DFT results

Calculations on VRuCoSi₃ [R3m] with DFT-r2SCAN yield a lattice constant a of 3.825 Å and a lattice parameter c of 19.84 Å.
With PET-OMat-S (machine-learned potential), we obtain for a Ge dopant on a Si site (next to 6 Ti and 3 Zr) in ZrTiSi [P31m] (1 out of 9) a substitutional energy of 0.2 eV.
With r2SCAN+SOC, we obtain for K₂HgGeSe₄(100) [I-42m] (15.9 Å thick film) (remark: doubtful: it includes the strain energy of another functional's geometry) a surface formation energy of 0.2 J m-2.
Calculations on a Sr dopant on a Cd site in zinc-blende CdTe (1 out of 16) with DD-RSH-CAM yield a calculated largest eigenvalue gap in the neighborhood of the Fermi level of 1.952 eV and a calculated E_LUMO − E_HOMO of 1.952 eV. In experiments on undoped CdTe (F-43m), the band gap is 1.5 eV (bulk).
Calculations on Au₃Sn₂Bi [P2₁/m] with TM (remark: doubtful: it includes the strain energy of another functional's geometry) yield a heat of formation of -0.1 eV per atom.
With r2SCAN+SOC, we obtain for a neutral P vacancy (next to 3 Cu) in Ca₂AuCuP₂ [P-6m2] (24-atom simulation cell, with respect to the elemental phases) an E_f of 4.1 eV.
With DFT-HSE06, we obtain for a Sn dopant on a vanadium site in V₃S₄ [P6₃/m] (1 out of 12) a DOS within ~0.4 eV of E_F of 0.184 states/eV per atom.
With DFT-r2SCAN, we obtain for an Al dopant on a Pb site in La₂Pd₂Pb [P4/mbm] (1 out of 6) a substitutional energy of 0.5 eV.